We ran r²SCAN on antifluorite dilithium selenide and found that its E_f is -1.43 eV per atom. Experiment gives it a formation enthalpy of -96 kcal/mol (298 K).
When ScAlTiO5 (Pnma, orthorhombic) is calculated with r²SCAN, the E_f is -3.49 eV per atom.
We ran r²SCAN on MnCoGa2(101) (P4/mmm, tetragonal) and found that its surface energy is 1.61 J m⁻².
When Sr2ZnTl2Sn (P3m1) is calculated with r²SCAN, the −ΔE_rxn for N2 uptake is 0.67 eV per molecule and the gravimetric N2 uptake in the first step is 1.8 %.
When TiTl2 (P-3m1, trigonal) is calculated with optB86b-vdW (remark: the magnetic order is undecided), the magnetic moment is 0.29 μB per atom.
We ran r²SCAN on LaBiO4 (C2/c, monoclinic) and found that its cell volume per atom is 14.9 Å^3/atom.
When Ti3BiN (Pm-3m, cubic) is calculated with r²SCAN, the cell volume per atom is 15.4 Å^3/atom.
We ran HSE on zinc orthosilicate (Pnma, orthorhombic) and found that its calculated electronic band gap is 4.68 eV. When Zn2SiO4 (willemite, R-3) is measured, the band gap is 5.4 eV.